Simulation summary

crystal	space group	system	functional	remark	result
InGaZnO4 with an amorphous structure	-	O atom (bonded to 1 In, 1 Ga and 2 Zn; to 1 In and 3 Zn without the defect; 3.68 Å from the defect) at an O vacancy holding two H (charge +2; as one H on metal and a hydroxyl; the missing O was bonded to 1 In and 2 Ga; nearest metals Ga at 1.9 Å, Ga at 2.1 Å, In at 2.3 Å, Zn at 2.9 Å and Zn at 3.1 Å)	r²SCAN	not checked against measurements; a learned potential made the glass; includes a lasting rearrangement of the glass; without the cell's charged background, about 0.2 eV higher per unit of positive charge; with the core hole its sign may differ	initial-state ΔBE(O 1s) vs. the O mean in the defect-free film -0.12 eV; initial-state O 1s core-level shift (CLS) from the same atom's binding energy in the pristine structure 0.10 eV
a-MoO3 surface (4.1 OH nm⁻²) representing the native oxide of molybdenum	-	reaction O-H* + HfCpCl3 → O-Hf(C5H5)Cl2* + HCl (HfCpCl3 = trichloro(cyclopentadienyl)hafnium), cell footprint 1.46 nm², gas pressure set to 10 Pa	transition-state theory on rev-vdW-DF2//r2SCAN+rVV10	this method missed its lab check on sticking probabilities; one patch of a glass that a learned potential made	Arrhenius activation energy for reaction from the adsorbed state (250 °C) 0.47 eV; common logarithm of the forward reaction rate coefficient (per second, from the adsorbed state) at 250 °C 7.9; log10 of the rate constant of the reverse reaction in s⁻¹ at 250 °C 12.0; log10 of the reactive uptake coefficient at 250 °C -3.0
β-Si3N4(10-10) slab terminated by 4.5 NH2 and 4.5 NH per square nanometer of surface	-	Hf atom (in Cl3Hf; bonded to 3 Cl, and to 2 N of the surface) of the adsorbed product of the step N-H* + HfCl4 → N-HfCl3* + HCl, areal coverage of 0.76 per square nanometer	PBEsol ΔSCF on r2SCAN+rVV10 geometries	its lab check passed, but had no case like this; its calibration, in a metal, may not carry over; the product may have lower forms; less sure, as electrons probably drifted into a level that the hole pulls down; less sure for a transition metal in a compound	binding energy Eb of the hafnium 4f7/2 level with respect to the vacuum level of the surface without adsorbates (calibrated to one measured line) 20.75 eV
In-Ga-Zn oxide (amorphous, 5:1:3 metal atomic ratio)	-	In atom (bonded to 6 O; 3.97 Å from the defect) at an O vacancy holding one H (charge +1; as H on metal; the missing O was bonded to 1 Ga and 2 Zn; nearest metals Ga at 1.9 Å, Zn at 2.0 Å, Zn at 2.3 Å, In at 3.0 Å and Ga at 3.4 Å)	r²SCAN	not checked against measurements; a learned potential made the glass; without the cell's charged background, about 0.2 eV higher per unit of positive charge; with the core hole its sign may differ	initial-state ΔBE(In 1s) vs. the In mean in the defect-free film -0.32 eV; initial-state In 1s core-level shift (CLS) from the same atom's binding energy in the pristine structure 0.03 eV
W(110) (clean surface)	-	reaction Hf(MeCp)2Me(OMe) → C14H19HfO* + H* (by C-H scission; Hf(MeCp)2Me(OMe) = methoxo(methyl)bis(methylcyclopentadienyl)hafnium) at a full inhibitor layer of trimethoxy(propyl)silane (bound by Si(nPr)(OMe)3 → SiC5H13O2* + CH2O* + ½ H2; 2.0 per nm²), cell footprint 1.48 nm², gas pressure set to 10 Pa	transition-state theory on r2SCAN+rVV10	not checked against measurements; the reference layer relaxed to a lower form; with estimated vibrations	Arrhenius activation energy for reaction from the adsorbed state (250 °C) 1.71 eV; log10 of the attempt frequency for reaction from the adsorbed state in s⁻¹ at 250 °C 10.7; common logarithm of the forward reaction rate coefficient (per second, from the adsorbed state) at 250 °C -5.8; log10 of the reactive uptake coefficient at 250 °C -14.9
wurtzite-structure GaN with 33.3% of its cation sites occupied by Gd	-	(0001) thin film under +3% biaxial strain, one quasirandom Ga32Gd16N48 supercell	r2SCAN+rVV10	-	effective CN of Ga 3.9; mean bond distance of Ga to its bonded neighbours 1.996 Å; effective CN of Gd 4.2; mean bond distance of Gd to its bonded neighbours 2.294 Å; effective CN of N 3.5; mean bond distance of N to its bonded neighbours 2.048 Å
gold	-	scandium at a substitutional site	GGA-PBEsol	this method missed its lab check	change in defect formation energy at -1.5% volumetric strain under hydrostatic deformation 28 meV; change in defect formation energy at +1.5% volumetric strain under hydrostatic deformation -29 meV; strain-induced change in formation energy, (111) biaxial strain of -2% -12 meV; strain-induced change in formation energy, (111) biaxial strain of +2% -52 meV; ΔEf at -1% strain under uniaxial stress along [100] -3 meV; ΔEf at +1% strain under uniaxial stress along [100] -6 meV
hexagonal titanium	P63/mmc	oxygen interstitial, p(H2O) = p(H2) = 1 bar, assuming no compound formation	RPBE on rescaled r2SCAN geometries	the same calculation in r2SCAN missed its lab check on heats of solution; beyond the dilute limit, so only a formal value	log₁₀ solubility of O (O/host atomic ratio) at 100 °C 36.9; log₁₀ solubility of O (O/host atomic ratio) at 400 °C 19.5; log₁₀ solubility of O (O/host atomic ratio) at 800 °C 11.6
an O vacancy near the interface of amorphous HfO2 on amorphous In3GaZn2O8	-	0.7 Å into the amorphous In3GaZn2O8 from interface 2, at a site bonded to 1 Hf + 3 In, Fermi level at the VBM of amorphous In3GaZn2O8, against O2 molecules	HSE06	one site in one model; not converged with the cell's size; a lower structure may be missing; not checked against measurements	formation energy of the defect with charge q = +2 -1.48 eV
OH-terminated SiO2(101) (α-cristobalite, single silanols, 4.9 OH nm⁻²)	-	etch step (*O)3SiCl + HF(g) → (*O)3SiF + HCl(g) (HF replacing Cl), periodic slab with a lateral area of 1.63 nm²	HSE06-D3(BJ)//r2SCAN+rVV10	-	calculated Eg of the thin slab before reaction, surface states included 7.70 eV; E_HOMO − E_vac of the slab before reaction -9.13 eV; pre-reaction lowest unoccupied energy level of the slab with respect to vacuum -1.43 eV; calculated energy gap Eg of the thin slab with its surface states at the transition state 7.36 eV; calculated post-step slab gap (thin slab, incl. surface states, free of gaseous products) 7.75 eV; highest occupied orbital energy ε_HOMO of the slab relative to E_vac (post-step, any volatile product removed) -9.14 eV
ABC-type thermal ALD of Rh on Rh(111) (A = Rh(CH2CHCH2)3, B = HI, C = H2)	-	doses: 10 Pa for 2 s then 100 Pa for 10 s then 100 Pa for 10 s, with 5 s purges	a mean-field microkinetic model on rev-vdW-DF2 (worse than guessing on published processes)	this model missed its lab check; the model has no sink for the precursor's carbon, so any that stays limits growth; the precursor may go on decomposing, so the real window may end far lower; the film may be impure; by-products leave only because the model's crowding weakens their binding; the window has gaps	lowest deposition temperature within the ALD window, scanned from 50 to 400 °C 50 °C
zincblende silicon carbide	-	native carbon interstitial, 3C polytype, charge +1, spin 1/2, about D2 symmetry, nucleus: C with 4 Si at 1.84 to 1.90 Å, 2.79 Å from the atom with the most spin, mean of 4 alike	PBEsol on HSE06 geometries	-	carbon-13 contact hyperfine coupling 18.5 MHz; axial component b of the carbon-13 hyperfine tensor (A∥ = a + 2b) 3.51 MHz; atomic spin population (Voronoi partitioning) 0.036 electrons
silicon	-	gallium–platinum defect pair (Ga_Si–Pt_Si), total spin moment of 0 μB in the +1 charge state and 1 μB in the 0 charge state	HSE06	such values missed their lab check	emission FWHM at 0 K for electron capture in charge state +1 0.10 eV; emission FWHM at 0 K for hole capture in charge state 0 0.10 eV
gaseous MoO2Cl2	-	name: dichlorodioxomolybdenum	ωB97M-V without VV10//ωB97X-D3(BJ)	not checked against measurements	orientationally averaged static electronic polarizability 10.6 Å^3
the gas-phase ion-pair formation e⁻ + PdI → Pd⁺ + I⁻ + e⁻	-	-	PBE0-D3(BJ)//ωB97X-D3(BJ)	not checked against measurements	0 K thermochemical threshold energy 7.51 eV
single germanium atom substituted into the platinum lattice 2.3 Å beneath the (111) face	-	-	rev-vdW-DF2	-	height of the germanium atom over the uppermost atoms of the pristine surface -2.07 Å; deviation of the germanium atom from the regular lattice position 0.24 Å; Ge–Pt nearest-neighbour distance 2.63 Å; atoms-in-molecules (AIM) charge of germanium 0.83 e; maximum host-atom displacement 0.06 Å
hydroxyl-covered monoclinic HfO2(-111) with OH densities of 2.3 nm⁻² (terminal) and 2.3 nm⁻² (bridging)	-	Cl atom (in Cl3MoO; bonded to Mo, and to Hf of the surface; Cl-Mo 2.47 Å, Cl-surface Hf 2.70 Å; one of 2 alike) of the adsorbed product of the step O-H* + MoOCl4 → O-MoOCl3* + HCl, areal coverage of 0.76 per square nanometer	r2SCAN on r2SCAN+rVV10 geometries	the product may have lower forms	Bader effective charge of chlorine in the ground state -0.61 e; q_Bader(Cl) with the core hole (hole charge included) 0.03 e; screening electrons gained by the adsorbate with the core hole (Bader count, which overstates charge transfer) 0.22; spread of initial-state Cl 2p3/2 binding-energy shifts over like sites (maximum minus minimum) 0.21 eV
RuH2(PF3)4 adsorbate on Ru(0001)	-	-	RPBE//rev-vdW-DF2	the same calculation in rev-vdW-DF2 missed its lab check; an adsorbed state has a lower form, perhaps behind a barrier; some starts fell apart, so it may be short-lived	E_ads (negative if bound) 0.80 eV; formation energy relative to Ru(s), HF(g), PH3(g) and H2(g) -4.92 eV
zinc telluride	-	silicon interstitial	r2SCAN+rVV10	-	minimum Si–Zn interatomic distance in charge state 0 2.28 Å; minimum Si–Zn interatomic distance in charge state -1 2.28 Å; minimum Si–Zn interatomic distance in charge state -2 2.27 Å
the reaction SiCl2CH2CHCH2* → CH2CHCH2* + SiCl2* on Ni-terminated δ-Ni2Si(100) (axes b < a < c)	-	-	RPBE//rev-vdW-DF2	-	transition-state energy relative to the adsorbed reactant 1.02 eV
[Cu(C2O4)(OH)(H2O)2]− in water	-	square pyramidal, doublet, ligand bound by 2 carboxyl O; ligand, in any protonation state: oxalate	B3LYP-D4/C-PCM with no outer waters	-	shortest Cu–O bond distance to the ligand's carboxyl O 1.975 Å; greatest interatomic distance between copper and a carboxyl oxygen bonded to it 2.016 Å; Cu–OOH distance 1.895 Å; shortest Cu–OH2 bond length 2.083 Å; longest Cu–OH2 bond length 2.373 Å
YPt2B	P6222	r2SCAN structure	r2SCAN + SOC	-	⟨vF⟩ 2.93 ×10⁵ m/s
the gas-phase ligand exchange SiCl4 + AlH(CH3)2 → SiHCl3 + Al(CH3)2Cl	-	-	r2SCAN-D4//ωB97X-D3(BJ)	not checked against measurements	enthalpy change of the reaction at 298 K -87.2 kJ/mol
rock salt AlN with Sc on 41.7% of the cation sites	-	stress-free, one quasi-random Al28Sc20N48 cell	r2SCAN+rVV10	-	effective CN of Al 5.8; mean bond distance of Al to its bonded neighbours 2.081 Å; effective CN of Sc 5.9; mean bond distance of Sc to its bonded neighbours 2.171 Å; effective CN of N 5.8; mean bond distance of N to its bonded neighbours 2.114 Å